We ran optB88-vdW//rev-vdW-DF2 on NO(ad) on a Mo(110) slab preloaded with 2.3 acac ligands per nm² (1.75 nm² cell, acac: acetylacetonate) (remark: the same calculation in rev-vdW-DF2 missed its lab check on clean surfaces; the layer has a lower arrangement that the search missed; the clean surface's cell may differ in width) and found that its change in adsorption energy from the clean surface (positive if weaker) is 0.22 eV.
We ran rev-vdW-DF2 on SiH2I2 adsorbed on Ni/Si-terminated NiSi(111) precovered with 1.9 acac per nm² (1.54 nm² cell, acac: acetylacetonate) (remark: this method missed its lab check on clean surfaces; an adsorbed state may be short-lived; the clean surface's cell may differ in width; it binds differently on the clean surface) and found that its change in adsorption energy from the clean surface (positive if weaker) is 0.04 eV.
When CoCl adsorbed on Al/Co-terminated CoAl(110) precovered with 6.6 H per nm² (0.91 nm² cell) is calculated with RPBE//rev-vdW-DF2 (remark: the same calculation in rev-vdW-DF2 missed its lab check on clean surfaces; the program warned about an electronic state), the change in adsorption energy from the clean surface (positive if weaker) is 0.10 eV.
We ran optB88-vdW//rev-vdW-DF2 on HI(ads) on Si-terminated t-MoSi2(112) (I precoverage = 5.6 nm⁻²) (1.24 nm² cell) (remark: the same calculation in rev-vdW-DF2 missed its lab check on clean surfaces; the surface itself rearranges; an adsorbed state may be short-lived; the search may have missed a lower arrangement of the layer) and found that its change in adsorption energy from the clean surface (positive if weaker) is 0.08 eV.